Computed values

With DFT-HSE06, we obtain for N_O–Al_Si in zircon-type HfSiO4 (charge +3, spin 1/2, about C1 symmetry, nucleus: O with 1 N at 1.16 Å and 2 Hf at 2.41 to 2.64 Å, 1.16 Å from the atom with the most spin) a ¹⁷O A_iso of -12.2 MHz, an anisotropic ¹⁷O hyperfine coupling constant b (A∥ = a + 2b) of -45.9 MHz, an eQV_zz/h at the ¹⁷O nucleus of 7.65 MHz, an asymmetry parameter η of 0.03, a local spin population from Voronoi analysis of 0.227 electrons and a s-orbital spin population in the atom's PAW sphere of 0.002 electrons. With HSE06 ΔSCF, we obtain for a Ga atom (bonded to 1 H at 1.70 Å and 4 O at 1.88 to 1.95 Å; bonded to the added H; 0.8 Å into the amorphous InGaZnO4 from the interface) at an O vacancy with added 2 H (charge +2; 1.7 Å into the amorphous InGaZnO4 from the interface) in a stack of a-Al2O3/a-InGaZnO4 stack (remark: atoms' shifts narrowly missed their lab check; one small model of the interface) a Ga 2p binding energy shift with respect to the same atom without the defect of 0.74 eV. With optB88-vdW//rev-vdW-DF2, we obtain for SiH3CH3* → SiH2CH3* + H* on CoSi(100) (Co/Si-terminated) with 1.3 nm⁻² of preadsorbed N,N'-diisopropylacetamidinate (1.56 nm² cell, iPr-amd: N,N'-diisopropylacetamidinate) (remark: the same calculation in rev-vdW-DF2 missed its lab check on clean surfaces' barriers; the clean surface's cell may differ in width) a transition-state energy relative to that on the clean surface, both referenced to the gas phase of 0.03 eV. Calculations on the homogeneous gas reaction ZrF4 + SiCl3 → ZrF3 + SiCl3F (abstraction route) with ωB97X-D3(BJ) yield an entropy change from separated reactants to the transition state on the doublet potential energy surface at 298 K and 1 bar of -166.0 J/(mol K) and a ZPE(TS) − ΣZPE(isolated reactants) for the doublet path of 2.1 kJ mol⁻¹.